| Crystal | Symmetry | Theory | Computed smallest valence-to-conduction band gap at the same k-point [eV] |
|---|---|---|---|
| carbon dioxide | Pa$\bar{3}$, no. 205 | HLE17 | 8.448 |